Relaxed structures from a DFT study of interstitial Ti in InAl3P4 (P-43m)

They can include metastable forms and reference structures, such as a clean host or a free molecule. Learned potentials proposed many of the starting structures, and made any amorphous part.

A periodic cell (Al36In12P48Ti, charge +2, atomic moments summing to 1.5 μB), relaxed in r2SCAN:
97
Lattice="5.5794 11.1589 5.5794 5.5794 5.5794 -11.1589 -5.5794 11.1589 -5.5794" pbc="T T T"
Al 2.746 16.698 -13.962
P 4.115 12.612 -12.621
P 1.438 15.259 -12.61
P 4.035 18.125 -12.552
P 4.117 23.772 -12.618
Al 2.785 13.938 -11.161
In -0.006 16.736 -11.168
In 5.567 22.334 -11.151
In 5.573 16.722 -11.115
Al 2.762 19.532 -11.121
P 4.134 9.682 -9.728
P 1.452 12.617 -9.695
P -1.444 15.274 -9.704
P 4.109 15.264 -9.683
P 1.443 18.173 -9.682
P 4.132 20.857 -9.707
Al 0.029 8.392 -8.396
Al 5.582 8.358 -8.38
Al 2.781 11.119 -8.418
Al -0.005 13.933 -8.354
Al 5.623 13.952 -8.402
Al 5.592 19.531 -8.37
Al 2.795 22.307 -8.363
Al 8.369 22.302 -8.367
Al 5.57 25.092 -8.374
Al 2.791 16.729 -8.342
P 7.061 9.684 -7.056
P 4.19 12.547 -7.128
P 4.123 7.033 -7.047
P 1.465 9.711 -7.038
P -1.462 12.601 -7.048
P 7.038 15.276 -7.033
P 4.127 18.192 -7.046
P 1.455 20.849 -7.029
P 7.032 20.86 -7.028
P 4.117 23.766 -7.039
P 1.437 15.286 -6.938
In -0.206 16.96 -5.794
Al 2.936 13.8 -5.663
In 0.017 5.553 -5.567
Al -2.811 8.393 -5.556
Al 2.795 8.363 -5.596
In -0.018 11.148 -5.602
In 5.628 11.145 -5.593
Al -2.767 13.934 -5.589
Al 8.374 13.952 -5.571
In 5.594 16.755 -5.598
Al 2.795 19.5 -5.589
Al 8.371 19.513 -5.594
In 5.571 22.318 -5.581
Al 2.794 25.092 -5.579
P 4.117 9.733 -4.161
Ti 1.381 15.347 -4.201
P 1.444 7.048 -4.141
P -1.453 9.711 -4.119
P -4.109 12.618 -4.132
P 1.456 12.625 -4.129
P 7.042 12.611 -4.122
P -1.348 15.287 -4.147
P 4.115 15.274 -4.131
P 9.716 15.282 -4.133
P 1.445 18.099 -4.139
P 7.043 18.185 -4.122
P 4.113 20.844 -4.136
Al 2.737 5.544 -2.85
Al -0.012 8.362 -2.79
Al 5.591 8.422 -2.843
Al 2.807 11.159 -2.778
Al 5.591 13.925 -2.776
Al -2.757 16.729 -2.794
Al 8.377 16.724 -2.795
Al -0.004 19.501 -2.79
Al 2.784 22.297 -2.802
Al 2.926 16.815 -2.661
Al -0.074 13.795 -2.644
P 3.977 7.17 -1.608
P 1.425 9.732 -1.469
P 4.13 12.609 -1.457
P 1.456 15.273 -1.47
P 7.039 15.274 -1.459
P 1.449 20.845 -1.472
P 1.464 4.116 -1.449
P 4.185 18.266 -1.4
In -0.004 5.578 -0.013
Al 2.742 8.422 0.006
In 5.59 11.154 0.005
Al 2.81 13.923 0.007
P 1.482 7.014 1.438
P 4.135 9.69 1.448
P 1.462 12.61 1.458
P 7.041 12.607 1.457
P 4.126 15.273 1.454
P 1.463 18.184 1.458
Al 2.801 11.148 2.79
Al 5.587 13.934 2.791
P 4.125 12.608 4.111
In 5.584 11.16 5.565

A periodic cell (Al36In12P48Ti, atomic moments summing to 2.1 μB), relaxed in r2SCAN:
97
Lattice="5.5794 11.1589 5.5794 5.5794 5.5794 -11.1589 -5.5794 11.1589 -5.5794" pbc="T T T"
P 1.398 18.224 -15.265
Al 0.011 13.942 -13.947
Al 2.781 16.738 -13.91
P 1.455 15.275 -12.611
P 4.11 18.208 -12.62
P 4.1 23.764 -12.615
In -0.006 11.171 -11.157
Al 2.8 13.944 -11.167
Al -2.785 13.951 -11.157
In 0.005 16.738 -11.162
Al 2.78 19.527 -11.155
In 5.573 22.32 -11.16
P 4.125 9.707 -9.719
P 1.472 12.614 -9.71
P -1.441 15.274 -9.703
P 4.127 15.282 -9.71
P 1.458 18.191 -9.698
P 7.024 18.197 -9.707
P 4.117 20.862 -9.707
P 7.036 23.764 -9.697
Al 5.546 8.374 -8.356
Al 8.356 11.142 -8.367
Al 2.799 11.155 -8.383
Al 5.579 13.945 -8.375
Al 0.037 13.959 -8.385
Al 2.797 16.735 -8.37
Al 8.349 16.731 -8.381
Al 0.003 19.523 -8.366
Al 5.572 19.53 -8.371
Al 2.788 22.311 -8.366
P 1.489 9.669 -7.06
P -1.396 12.648 -7.061
P 9.663 18.219 -7.064
P 4.111 7.024 -7.035
P 7.02 9.691 -7.036
P 4.118 12.615 -7.044
P 1.466 15.288 -7.029
P 7.028 15.28 -7.033
P 4.116 18.2 -7.038
P 1.454 20.86 -7.03
P 7.021 20.869 -7.037
P 4.117 23.78 -7.041
In -0.009 5.582 -5.573
Al 2.799 8.35 -5.569
Ti -2.792 11.171 -5.585
In 0.156 11.175 -5.602
In 5.573 11.156 -5.582
Al 8.346 13.93 -5.579
Al -2.786 13.984 -5.577
Al 2.807 13.957 -5.581
In -0.003 16.738 -5.579
In 5.579 16.749 -5.583
In 10.998 16.74 -5.561
Al 2.783 19.524 -5.575
Al 8.35 19.54 -5.58
P 1.468 7.022 -4.121
P -1.42 9.698 -4.112
P 4.126 9.696 -4.124
P 1.495 12.638 -4.094
P 7.025 12.604 -4.116
P 9.663 15.248 -4.095
P -1.454 15.285 -4.118
P 4.133 15.289 -4.126
P 1.45 18.198 -4.112
P 7.037 18.197 -4.119
P 4.128 20.856 -4.134
Al 0.012 2.785 -2.79
Al 2.804 5.565 -2.793
Al 0.029 8.356 -2.787
Al 2.811 11.152 -2.777
Al -0.009 13.948 -2.789
Al 5.577 13.947 -2.788
Al 2.783 16.728 -2.794
Al 8.347 16.731 -2.776
Al -0.032 19.512 -2.792
Al 5.568 19.525 -2.793
Al 2.801 22.309 -2.822
P 1.461 4.124 -1.466
P -1.454 7.041 -1.475
P 4.119 7.035 -1.46
P 1.46 9.708 -1.454
P 1.45 15.281 -1.454
P 4.119 18.185 -1.471
P 1.409 20.853 -1.474
P 4.127 12.619 -1.447
P 7.024 15.278 -1.445
In 0.008 5.581 -0.011
Al 2.789 8.366 0
In -0.01 11.164 -0.012
In 5.588 11.161 0.01
Al 2.786 13.947 0.002
Al 2.791 19.477 -0.004
P 1.46 7.032 1.456
P 4.118 9.706 1.453
P 7.05 12.62 1.46
P 4.125 15.276 1.458
Al 2.791 16.728 2.79

A periodic cell (Al36In12P48Ti, charge -1, atomic moments summing to 2.4 μB), relaxed in r2SCAN:
97
Lattice="5.5794 11.1589 5.5794 5.5794 5.5794 -11.1589 -5.5794 11.1589 -5.5794" pbc="T T T"
Al 0.002 13.955 -13.928
P 4.062 23.757 -12.673
P 1.455 15.294 -12.607
In 5.576 5.667 -11.16
Al 2.781 8.375 -11.151
In -0.008 11.171 -11.164
Al 2.789 13.952 -11.164
In -0.003 16.753 -11.165
Al 2.783 19.523 -11.154
P 4.124 9.707 -9.703
P 1.462 12.621 -9.704
P -1.452 15.291 -9.71
P 4.13 15.285 -9.707
P 1.454 18.197 -9.691
P 4.114 20.849 -9.693
P 7.096 23.76 -9.64
Al 2.779 5.615 -8.365
Al -0.018 8.384 -8.365
Al 5.572 8.374 -8.36
Al -2.787 11.195 -8.378
Al 2.787 11.159 -8.366
Al 5.587 13.949 -8.367
Al 0.011 13.961 -8.374
Al 2.796 16.739 -8.366
Al 8.375 16.726 -8.362
Al 5.581 19.525 -8.362
Al 2.794 22.33 -8.372
Al 8.372 22.285 -8.364
P 9.685 18.222 -7.052
P 4.11 7.058 -7.028
P 1.449 9.711 -7.03
P 7.023 9.696 -7.023
P -1.45 12.638 -7.048
P 4.12 12.623 -7.037
P 1.459 15.291 -7.034
P 7.027 15.291 -7.032
P 4.116 18.205 -7.032
P 1.457 20.875 -7.032
P 7.027 20.859 -7.024
P 4.118 23.785 -7.042
Al 2.792 2.805 -5.596
In -0.006 5.591 -5.585
Al -2.772 8.376 -5.577
Al 2.784 8.382 -5.567
In -0.007 11.174 -5.582
In 5.584 11.173 -5.574
Al -2.782 13.954 -5.585
Al 2.794 13.958 -5.576
Al 8.348 13.953 -5.578
In 0.004 16.752 -5.574
In 5.584 16.752 -5.575
Al 2.787 19.54 -5.571
P 1.454 7.041 -4.116
P -1.449 9.715 -4.125
P 4.125 9.713 -4.12
P -4.11 12.64 -4.108
P 1.466 12.617 -4.123
P 7.034 12.623 -4.115
P -1.444 15.276 -4.136
P 4.125 15.296 -4.122
P 9.647 15.324 -4.069
P 1.462 18.202 -4.123
P 7.024 18.22 -4.114
P 4.115 20.883 -4.118
Al 0.005 2.795 -2.797
Al 2.791 5.579 -2.79
Al -0.007 8.373 -2.79
Al 5.582 8.379 -2.783
Al -2.795 11.151 -2.793
Al 2.791 11.16 -2.782
Al 0.003 13.944 -2.795
Al 5.585 13.961 -2.79
Al -2.789 16.701 -2.788
Al 2.785 16.751 -2.784
Al -0.001 19.532 -2.81
P 1.454 4.127 -1.455
P -1.464 7.035 -1.463
P 4.12 7.043 -1.458
P -1.464 12.623 -1.463
P 4.125 12.626 -1.462
P 1.466 15.269 -1.465
P 7.04 15.303 -1.463
P 4.117 18.205 -1.46
P 1.508 20.904 -1.512
P 1.451 9.705 -1.448
In -0.002 5.59 0
Al 2.79 8.369 0.01
In 0 11.175 0.001
In 5.583 11.173 0.006
Al 2.795 13.945 0.003
In 0.004 16.674 0.005
Ti 0.002 19.537 -0.001
P 4.125 9.712 1.449
P 7.044 12.641 1.446
P 4.134 15.281 1.448
P 1.464 7.026 1.466
P 1.464 12.619 1.465

A periodic cell (Al36In12P48Ti, charge +1, atomic moments summing to 2 μB), relaxed in r2SCAN:
97
Lattice="5.5794 11.1589 5.5794 5.5794 5.5794 -11.1589 -5.5794 11.1589 -5.5794" pbc="T T T"
P 1.388 18.124 -15.211
Al 2.794 16.705 -13.918
P 1.439 15.265 -12.604
P 4.11 23.762 -12.625
Al 2.816 13.954 -11.18
In 0.001 16.743 -11.151
Al 2.788 19.526 -11.162
In 5.573 22.318 -11.159
P 1.525 12.546 -9.768
P 4.133 9.687 -9.717
P 7.033 12.609 -9.697
P -1.467 15.266 -9.695
P 4.119 15.285 -9.703
P 1.46 18.19 -9.704
P 4.123 20.854 -9.71
P 7.035 23.765 -9.699
Al 0.095 13.826 -8.489
Al 2.817 11.126 -8.362
Al 5.573 13.946 -8.371
Al 2.768 16.724 -8.371
Al 8.358 16.718 -8.376
Al -0.002 19.502 -8.371
Al 5.575 19.512 -8.381
Al 2.779 22.298 -8.378
Al 5.571 25.093 -8.372
Al 5.555 8.373 -8.34
P 4.106 7.021 -7.033
P 1.447 9.709 -7.039
P 7.034 9.703 -7.038
P -1.47 12.63 -7.047
P 4.113 12.616 -7.04
Ti -1.404 15.333 -6.98
P 1.401 15.269 -7.039
P 7.026 15.273 -7.034
P 4.111 18.183 -7.047
P 1.444 20.848 -7.036
P 7.034 20.841 -7.048
P 4.105 23.767 -7.047
Al 2.797 8.387 -5.598
In 0.001 11.169 -5.575
In 5.573 11.157 -5.579
Al 2.774 13.941 -5.58
Al 8.355 13.933 -5.583
In 5.577 16.739 -5.585
In 11.114 16.719 -5.587
Al 8.363 19.514 -5.584
Al 2.829 19.561 -5.598
In 5.57 22.299 -5.622
Al -2.912 13.826 -5.481
In 0.164 16.909 -5.417
P 1.391 7.09 -4.186
P -1.459 15.27 -4.179
P -1.462 9.709 -4.129
P 4.127 9.689 -4.12
P 1.458 12.61 -4.121
P 7.031 12.602 -4.125
P 4.122 15.277 -4.134
P 9.687 15.262 -4.123
P 7.035 18.187 -4.121
P 4.138 20.877 -4.121
P 1.564 18.297 -4.013
Al 2.672 5.663 -2.906
Al -0.022 8.386 -2.779
Al 2.786 11.142 -2.792
Al -0.004 13.94 -2.805
Al 5.572 13.93 -2.799
Al -2.792 16.722 -2.81
Al 2.827 16.708 -2.75
Al 8.358 16.72 -2.792
Al 5.585 19.524 -2.795
Al 2.777 22.319 -2.8
Al -0.021 19.562 -2.746
P 1.463 4.106 -1.465
P -1.455 7.021 -1.469
P 4.112 6.983 -1.467
P 1.459 9.688 -1.451
P -1.463 12.617 -1.464
P 4.11 12.607 -1.467
P 1.443 15.276 -1.457
P 7.027 15.265 -1.459
P 4.125 18.205 -1.452
P 1.459 20.877 -1.438
In 0.007 5.583 0.004
Al 2.787 8.342 0.001
In 0 11.157 -0.006
In 5.566 11.154 -0.011
Al 2.778 13.93 -0.006
Al 8.353 13.927 -0.001
In 5.554 16.71 -0.023
Al 2.782 19.523 0.01
P 4.122 9.69 1.445
P 7.027 12.602 1.45
P 4.117 15.264 1.449
P 1.453 12.601 1.454
Al 5.576 13.927 2.777
Al 2.787 16.721 2.782
P 4.109 12.609 4.108

A periodic cell (Al36In12P48Ti, charge +3, atomic moments summing to 0.8 μB), relaxed in r2SCAN:
97
Lattice="5.5794 11.1589 5.5794 5.5794 5.5794 -11.1589 -5.5794 11.1589 -5.5794" pbc="T T T"
Al 2.771 16.736 -13.8
P 1.442 15.248 -12.585
P 4.126 18.205 -12.593
P 4.115 23.775 -12.598
In 5.564 22.29 -11.166
Al 2.801 13.94 -11.131
In 0.006 16.74 -11.134
In 5.58 16.732 -11.138
Al 2.776 19.528 -11.138
P 4.131 9.713 -9.737
P 1.456 12.594 -9.696
P 7.04 12.623 -9.695
P -1.463 15.273 -9.694
P 4.126 15.277 -9.696
P 1.457 18.189 -9.689
P 7.026 18.197 -9.699
P 4.116 20.858 -9.701
P 7.024 23.736 -9.687
Al 2.82 11.16 -8.381
Al 8.36 11.168 -8.365
Al 5.579 13.948 -8.363
Al 0.064 14.004 -8.408
Al 2.793 16.731 -8.369
Al 8.332 16.723 -8.381
Al 0.003 19.527 -8.37
Al 5.567 19.523 -8.37
Al 2.782 22.306 -8.375
Al 5.583 25.086 -8.362
Al 5.524 8.421 -8.33
P 1.503 9.651 -7.078
P 9.649 18.237 -7.078
P 4.133 7.005 -7.04
P 7.04 9.691 -7.045
P -1.455 12.601 -7.021
P 4.124 12.611 -7.04
P 1.456 15.291 -7.007
P 7.026 15.28 -7.029
P 4.115 18.189 -7.041
P 1.452 20.858 -7.039
P 7.022 20.862 -7.037
P 4.115 23.771 -7.049
Al 2.825 8.349 -5.573
Ti -2.79 11.158 -5.583
In 0.244 11.162 -5.596
In 5.574 11.153 -5.585
Al 8.329 13.928 -5.581
Al 2.823 13.961 -5.584
Al -2.793 14.087 -5.58
In 5.572 16.742 -5.587
In 0.001 16.772 -5.579
In 10.915 16.753 -5.567
Al 2.78 19.518 -5.604
Al 8.334 19.545 -5.572
In 5.579 22.332 -5.601
Al 2.801 25.113 -5.601
P -1.455 9.717 -4.159
P 4.14 20.839 -4.154
P 1.455 7.036 -4.14
P 4.13 9.695 -4.129
P -4.124 12.591 -4.126
P 1.505 12.648 -4.082
P 7.024 12.597 -4.122
P 9.659 15.237 -4.085
P -1.442 15.304 -4.109
P 4.137 15.283 -4.126
P 1.468 18.211 -4.102
P 7.032 18.187 -4.125
Al 2.8 22.315 -2.944
Al 2.798 5.594 -2.792
Al 2.823 11.141 -2.774
Al -0.005 13.949 -2.778
Al 5.579 13.939 -2.794
Al 2.776 16.7 -2.801
Al 8.338 16.735 -2.774
Al -0.068 19.481 -2.835
Al 5.575 19.507 -2.804
Al 0.064 8.333 -2.738
P 1.44 4.144 -1.477
P 4.12 7.044 -1.46
P -1.471 7.051 -1.475
P 4.124 12.619 -1.457
P 1.449 15.269 -1.452
P 7.026 15.276 -1.452
P 4.13 18.156 -1.484
P 1.463 9.714 -1.444
P 1.456 20.891 -1.427
In 0.007 5.616 -0.004
Al 2.794 8.362 0.006
In 5.576 11.153 -0.024
Al 2.783 13.932 0
In 5.579 16.716 0.008
Al 2.796 19.362 0.001
P 7.03 12.631 1.428
P 4.122 9.721 1.453
P 4.121 15.268 1.45
Al 5.581 13.951 2.775
Al 2.799 16.706 2.796

A periodic cell (Al18In6P24Ti, charge +4), relaxed in r2SCAN:
49
Lattice="-5.5794 -5.5794 5.5794 -5.5794 5.5794 5.5794 -5.5794 0 -11.1589" pbc="T T T"
Al -8.312 -0.015 -8.356
P -9.679 -1.437 -7.041
P -7.015 1.464 -7.01
Al -8.391 -2.8 -5.596
In -11.14 -0.035 -5.577
In -5.574 -0.006 -5.605
Al -8.387 2.774 -5.601
P -7.001 -1.494 -4.167
P -9.689 -4.111 -4.113
P -12.598 -1.435 -4.108
P -9.714 1.456 -4.143
P -12.585 4.128 -4.12
Al -8.357 -0.018 -2.971
Al -11.22 -2.851 -2.849
Al -2.729 -0.001 -2.779
Al -11.153 2.779 -2.802
Al -5.627 -2.754 -2.739
P -15.274 -1.454 -1.45
P -4.043 -1.523 -1.5
P -12.642 1.473 -1.489
P -9.713 4.122 -1.472
P -9.648 -1.43 -1.403
P -7.045 1.394 -1.412
Al -8.352 -2.978 0.006
In -16.719 -0.006 0.003
In -11.4 -0.026 0.003
Ti -8.347 -0.008 0.002
In -5.3 -0.028 0.007
Al -8.351 2.96 0.006
P -7.053 -1.43 1.418
P -9.656 1.39 1.422
P -9.705 -4.186 1.483
P -12.657 -1.52 1.512
P -4.061 1.47 1.5
P -6.987 4.126 1.482
Al -11.076 -2.755 2.75
Al -13.974 -0.001 2.791
Al -5.55 2.779 2.811
Al -5.477 -2.856 2.863
Al -8.347 -0.018 2.979
P -7.015 -4.111 4.125
P -12.577 1.393 4.11
P -9.7 -1.498 4.175
P -6.99 1.456 4.151
Al -8.311 -2.8 5.609
In -11.122 -0.005 5.614
Al -8.311 2.773 5.612
P -9.682 1.462 7.024
Al -8.386 -0.016 8.369

A periodic cell (Al36In12P48Ti, charge +2, atomic moments summing to 1.5 μB), relaxed in r2SCAN:
97
Lattice="5.5794 11.1589 5.5794 5.5794 5.5794 -11.1589 -5.5794 11.1589 -5.5794" pbc="T T T"
P 1.437 18.17 -15.256
Al 2.79 22.317 -13.944
P 1.59 15.131 -12.753
P 4.1 18.192 -12.604
P 4.111 23.773 -12.61
In 0.209 16.52 -11.37
Al 2.758 19.529 -11.155
In 5.56 11.154 -11.113
Al 2.846 13.89 -11.146
In 5.564 16.748 -11.146
P 4.108 9.678 -9.683
P 1.442 12.627 -9.712
P 7.036 12.614 -9.696
P 4.107 15.286 -9.7
P -1.441 15.367 -9.719
P 1.355 18.169 -9.712
P 7.03 18.186 -9.696
P 4.107 20.843 -9.7
Al 2.795 11.181 -8.393
Al 0 13.964 -8.361
Al 5.574 13.953 -8.364
Al 2.759 16.721 -8.354
Al 8.351 16.715 -8.369
Al 5.572 19.516 -8.367
Al 2.812 22.339 -8.379
Al 8.358 22.285 -8.372
Al 5.561 25.044 -8.432
Al 5.575 8.363 -8.338
Al 0.074 19.665 -8.223
P 1.382 9.758 -7.114
P -1.477 12.632 -7.053
P 7.027 9.703 -7.033
P 4.114 12.613 -7.037
P 1.447 15.27 -7.019
P 7.023 15.273 -7.027
P 4.105 18.184 -7.045
P 9.68 18.17 -7.036
P 7.026 20.846 -7.028
P 1.521 20.927 -6.958
P 4.125 23.789 -7.025
P 4.127 7.013 -6.936
Al 2.641 8.506 -5.653
Al 2.778 2.807 -5.583
In -0.022 11.195 -5.583
In 5.588 11.172 -5.592
Al 2.789 13.935 -5.567
Al 8.361 13.947 -5.574
In 0.007 16.719 -5.561
In 5.572 16.73 -5.58
In 11.149 16.73 -5.581
Al 8.361 19.51 -5.578
In 5.578 22.31 -5.585
Al -2.787 13.912 -5.536
Al 2.806 19.495 -5.55
Ti 4.195 6.957 -4.195
P -1.434 9.681 -4.156
P 1.471 7.024 -4.12
P 4.12 9.684 -4.124
P 1.451 12.604 -4.117
P 7.029 12.611 -4.117
P -1.461 15.276 -4.117
P 4.119 15.274 -4.127
P 9.697 15.286 -4.113
P 1.446 18.184 -4.112
P 7.042 18.178 -4.113
P 4.122 20.859 -4.128
Al 0.001 8.374 -2.774
Al 2.765 11.149 -2.77
Al -2.736 11.157 -2.835
Al -0.007 13.938 -2.779
Al 5.564 13.937 -2.795
Al 2.78 16.713 -2.789
Al 8.354 16.719 -2.765
Al -0.008 19.519 -2.781
Al 5.547 19.492 -2.82
Al 2.784 22.3 -2.788
Al 2.653 5.481 -2.649
P -1.438 6.994 -1.473
P 4.114 7.031 -1.47
P 4.11 12.607 -1.463
P 1.447 15.264 -1.457
P 7.016 15.271 -1.453
P 4.11 18.182 -1.462
P 1.447 20.858 -1.454
P 1.385 4.038 -1.382
P 1.44 9.702 -1.444
Al 2.768 8.382 0.009
In 5.558 11.196 0.035
Al 2.775 13.934 -0.001
In -0.02 16.709 -0.019
In 5.557 16.72 -0.015
Al 2.776 19.512 -0.011
P 4.12 15.269 1.449
P 1.457 18.15 1.43
P 4.123 9.694 1.454
P 7.053 12.63 1.471
Al 5.54 13.91 2.782

A periodic cell (Al18In6P24Ti, charge +2, atomic moments summing to 1.3 μB), relaxed in r2SCAN:
49
Lattice="-5.5794 -5.5794 5.5794 -5.5794 5.5794 5.5794 -5.5794 0 -11.1589" pbc="T T T"
Al -8.338 -0.028 -8.336
P -7.057 1.484 -7.055
In -11.153 -5.574 -5.576
Al -8.386 -2.788 -5.588
In -11.152 0.003 -5.571
In -5.619 0.007 -5.615
Al -8.385 2.795 -5.589
P -9.718 -4.112 -4.134
P -7.054 -1.434 -4.148
P -9.718 1.481 -4.127
Al -11.166 -2.783 -2.806
Al -5.617 -2.772 -2.825
Al -8.437 -0.03 -2.846
Al -2.84 0.044 -2.773
Al -11.189 2.795 -2.799
P -7.096 -4.073 -1.503
P -4.116 -1.486 -1.494
P -9.733 -1.439 -1.462
P -12.636 1.471 -1.465
P -7.068 1.456 -1.475
P -9.734 4.139 -1.479
Al -8.414 -2.771 -0.024
In -5.596 -0.161 -0.015
In -11.194 0.01 -0.03
Al -8.499 2.791 -0.009
Ti -5.594 2.805 -0.017
P -9.72 -4.132 1.419
P -12.641 -1.437 1.434
P -1.462 -1.436 1.438
P -7.037 4.175 1.434
P -7.077 -1.483 1.47
P -9.745 1.447 1.457
P -4.13 1.456 1.453
Al -11.175 -2.786 2.673
Al -8.349 0.046 2.75
Al -5.58 -2.769 2.807
Al -13.978 0.005 2.768
Al -5.6 2.79 2.887
P -7.027 -4.133 4.106
P -9.734 -1.396 4.123
P -4.136 -1.439 4.125
P -7.057 1.448 4.145
Al -8.279 -2.788 5.567
In -11.174 0.242 5.564
Al -8.365 2.808 5.586
P -7.041 -1.436 7.035
P -9.682 1.506 7.066
Al -8.375 0.006 8.371
P -9.707 -1.445 9.699

A periodic cell (Al18In6P24Ti, atomic moments summing to 2.2 μB), relaxed in r2SCAN with forces of up to 0.15 eV/Å left:
49
Lattice="-5.5794 -5.5794 5.5794 -5.5794 5.5794 5.5794 -5.5794 0 -11.1589" pbc="T T T"
P -7.018 -1.403 -9.684
Al -8.358 0.02 -8.343
P -9.71 -1.419 -7.021
P -7.025 1.463 -7.01
In -5.566 0.034 -5.563
Al -8.386 -2.724 -5.54
In -11.118 0.016 -5.523
Al -8.318 2.799 -5.547
P -9.679 -4.098 -4.095
P -12.585 -1.435 -4.09
P -7.012 -1.436 -4.093
P -9.666 1.485 -4.077
Al -11.121 2.856 -2.791
Al -11.143 -2.787 -2.737
Al -8.375 -0.003 -2.742
Al -2.747 0.027 -2.748
Al -5.643 2.659 -2.661
P -12.692 1.584 -1.527
P -9.689 -1.467 -1.377
P -15.232 -1.426 -1.419
P -4.106 -1.439 -1.444
P -7.071 1.404 -1.36
P -9.669 4.138 -1.42
Al -8.253 -2.918 -0.06
In -11.294 0.209 -0.133
In -16.701 0.016 0.022
In -5.544 -0.007 0.051
Al -8.366 2.781 0.05
Ti -9.745 -1.372 1.425
P -9.678 -4.111 1.491
P -12.539 -1.466 1.486
P -7.033 -1.467 1.486
P -9.673 1.423 1.497
P -4.105 1.48 1.481
P -7.015 4.136 1.481
Al -5.574 -2.785 2.82
Al -13.921 -0.002 2.785
Al -11.125 2.784 2.793
Al -5.531 2.843 2.811
Al -8.227 0.105 2.937
P -9.658 -1.474 4.136
P -12.537 1.403 4.089
P -6.998 -4.116 4.159
P -6.952 1.543 4.211
Al -8.323 -2.788 5.605
In -11.116 -0.017 5.599
Al -8.359 2.846 5.615
P -9.698 1.482 7.036
Al -8.378 0.005 8.355

A periodic cell (Al18In6P24Ti, atomic moments summing to 2.2 μB), relaxed in r2SCAN with forces of up to 0.11 eV/Å left:
49
Lattice="-5.5794 -5.5794 5.5794 -5.5794 5.5794 5.5794 -5.5794 0 -11.1589" pbc="T T T"
Al -8.332 0.003 -8.353
P -7.004 1.424 -6.979
P -9.677 4.076 -6.998
Al -8.466 -2.73 -5.637
In -11.126 5.517 -5.554
In -11.158 -0.001 -5.537
In -5.554 -0.026 -5.526
Al -8.34 2.773 -5.531
P -9.664 -4.173 -4.101
P -12.577 -1.478 -4.076
P -7.006 -1.519 -4.081
P -9.674 1.424 -4.081
P -12.571 4.09 -4.055
Al -11.14 -2.872 -2.776
Al -8.315 -0.014 -2.775
Al -5.553 2.776 -2.751
Al -13.942 -0.044 -2.739
Al -2.724 -0.001 -2.749
Al -11.15 2.708 -2.723
Al -5.447 -2.728 -2.624
P -9.572 -1.605 -1.521
P -6.968 -4.171 -1.423
P -4.028 -1.409 -1.356
P -12.625 1.41 -1.369
P -7.009 1.429 -1.421
P -9.724 4.012 -1.353
In -10.937 -0.161 -0.153
Al -8.315 -2.875 0.04
In -5.557 -0.002 0.06
Al -8.349 2.714 0.068
Ti -12.526 1.338 1.439
P -9.678 -4.157 1.501
P -7.025 -1.478 1.475
P -12.583 -1.438 1.494
P -9.715 1.414 1.526
P -4.089 1.455 1.488
P -7.015 4.091 1.494
Al -5.565 -2.804 2.8
Al -8.353 -0.041 2.845
Al -5.555 2.769 2.828
Al -14.04 -0.106 2.961
P -4.148 -1.409 4.099
P -6.975 -4.137 4.172
P -9.661 -1.501 4.164
P -7.024 1.443 4.157
Al -8.325 -2.804 5.618
In -11.101 -0.066 5.625
Al -8.32 2.773 5.645
P -9.673 1.429 7.075

A periodic cell (Al18In6P24Ti, atomic moments summing to 2 μB), relaxed in r2SCAN:
49
Lattice="-5.5794 -5.5794 5.5794 -5.5794 5.5794 5.5794 -5.5794 0 -11.1589" pbc="T T T"
P -7.083 1.43 -7.036
Al -8.42 -2.814 -5.662
In -5.555 0.027 -5.64
Al -8.405 2.758 -5.571
P -9.826 -4.193 -4.242
P -7.013 -1.43 -4.178
P -9.742 1.435 -4.125
Ti -8.406 -2.875 -2.785
Al -11.244 -2.812 -2.8
Al -8.404 0.015 -2.779
Al -2.826 -0.029 -2.783
Al -11.186 2.759 -2.789
Al -5.624 2.764 -2.776
P -12.642 1.424 -1.469
P -9.731 4.082 -1.457
P -4.139 -1.474 -1.435
P -9.791 -1.431 -1.381
P -7.063 1.439 -1.437
P -6.986 -4.192 -1.326
In -5.615 -0.033 -0.004
Al -8.405 2.761 0.007
Al -8.387 -2.811 0.101
In -11.257 0.026 0.074
P -4.163 1.426 1.447
P -9.748 -4.155 1.485
P -12.661 -1.496 1.47
P -7.05 -1.456 1.49
P -1.513 -1.501 1.481
P -9.724 1.427 1.473
P -7.079 4.076 1.48
Al -5.613 -2.821 2.799
Al -13.987 -0.044 2.795
Al -8.396 -0.017 2.812
Al -2.832 -0.014 2.785
Al -5.615 2.737 2.798
Al -11.142 2.763 2.811
P -7.076 -4.153 4.115
P -9.715 -1.503 4.117
P -4.174 -1.455 4.106
P -7.068 1.427 4.149
P -4.149 4.076 4.113
In -5.685 5.458 5.522
Al -8.395 -2.831 5.584
In -11.126 -0.12 5.647
In -5.612 -0.032 5.595
Al -8.412 2.748 5.595
P -7.087 -1.469 7.029
P -9.736 1.425 7.059
Al -8.405 -0.027 8.377
